Simulation summary

hydroxyl-covered monoclinic HfO2(001) with a bridging OH density of 7.6 × 10¹⁴ cm⁻², surface Hf atom (bonded to 6 O, and to Cl of the adsorbate; 1.1 Å below the adsorbate-free surface's top heavy atom) beside the adsorbed product of the step O-H* + AlMe2Cl → O-AlMeCl* + CH4, 0.95 nm⁻² coverage
functional: r2SCAN ΔSCF on r2SCAN+rVV10 geometries
remark: its lab check passed, but had no case like this; the product may have lower forms; less sure for a transition metal in a compound
Hf 4f7/2 relative binding energy (substrate line set to zero): 0.03 eV
Hf 4f7/2 CLS in the initial-state approximation, relative to the substrate peak: -0.12 eV
final-state (screening) contribution to the Hf 4f7/2 binding energy shift from the substrate line: 0.15 eV